Computed values

surface reaction CO$_{2}$_ads → CO_ads + O_ads on Ir(111) with 3.9 × 10¹⁴ cm⁻² of preadsorbed CH, 1.03 nm² cell; harmonic transition-state theory on r²SCAN+rVV10//rev-vdW-DF2 (remark: the same calculation in rev-vdW-DF2 missed its lab check on clean surfaces' barriers); log10 of the forward rate constant in s⁻¹ at 200 °C 3.5; log10 of the forward rate constant in s⁻¹ at 300 °C 4.7; log10 of the forward rate constant in s⁻¹ at 400 °C 5.6; log10(k$_{rev}$/s⁻¹) at 300 °C, per site at unit coverages 2.0; log10 of the reactive sticking coefficient at 300 °C, neglecting site blocking by the layer -6.8